transition-state theory on ωB97M-V//r²SCAN+rVV10 gives the reaction [C6H4N3]* + Mo(CO)6 → [C6H4N3]Mo(CO)5* + CO at a full inhibitor layer of benzotriazole (bound by benzotriazole + OH* → C6H4N3* + H2O; 2.1 per nm²) on amorphous SiO<sub>2</sub> with 4.1 OH/nm² (1.45 nm² cell, gas at 10 Pa) (remark: not checked against measurements; an unconfirmed saddle; one patch of a glass that a learned potential made; the slab has a lower form; with estimated vibrations) a log10 of the site-normalized net reaction rate in s⁻¹ at 150 °C, with competing channels neglected of -10.3, a log10 of the site-normalized net reaction rate in s⁻¹ at 250 °C, with competing channels neglected of -8.4 and a log10 of the site-normalized net reaction rate in s⁻¹ at 350 °C, with competing channels neglected of -7.0. transition-state theory on rev-vdW-DF2//r²SCAN+rVV10 gives the reaction [CH3S]* + Ru(EtCp)2 → EtCp* + [CH3S]Ru(EtCp) (Ru(EtCp)2 = bis(ethylcyclopentadienyl)ruthenium) at a full inhibitor layer of methanethiol (bound by MeSH → CH3S* + ½ H2; 6.3 per nm²) on bare Ru(0001) (1.57 nm² cell, gas at 10 Pa) (remark: not checked against measurements; from a constrained structure, not a true saddle; with estimated vibrations) a log10 of the site-normalized net reaction rate in s⁻¹ at 150 °C, with competing channels neglected of -48.5, a log10 of the site-normalized net reaction rate in s⁻¹ at 250 °C, with competing channels neglected of -39.6 and a log10 of the site-normalized net reaction rate in s⁻¹ at 350 °C, with competing channels neglected of -33.4. transition-state theory on r²SCAN+rVV10 predicts that the reaction Ru(chd)(CO)3 → RuC9H8O3(NH2)* (in which the surface's Si-N bond parts, with what it took from the surface in brackets; Ru(chd)(CO)3 = tricarbonyl(1,3-cyclohexadiene)ruthenium) at a full inhibitor layer of acetylacetone (enol) (bound by Hacac + NH2* → C5H7O2* + NH3; 3.4 per nm²) on amorphous Si<sub>3</sub>N<sub>4</sub> with 4.3×10¹⁴ cm⁻² NH<sub>2</sub> and 4.3×10¹⁴ cm⁻² NH (1.16 nm² cell, gas at 10 Pa) (remark: not checked against measurements; from a constrained structure, not a true saddle; its edge-sharing tetrahedra may be unusually reactive; one patch of a glass that a learned potential made; the final products' energy is unknown; the slab has a lower form; with estimated vibrations) has a log10 of the site-normalized net reaction rate in s⁻¹ at 150 °C, with competing channels neglected of -49.9, a log10 of the site-normalized net reaction rate in s⁻¹ at 250 °C, with competing channels neglected of -40.9 and a log10 of the site-normalized net reaction rate in s⁻¹ at 350 °C, with competing channels neglected of -34.8.